{"formula": "orthorhombic Sr₂CeO₄", "sg": "Pbam", "xc": "DFT-r2SCAN", "density [g/cm³]": 5.51, "cohesive energy [eV/atom]": 6.04}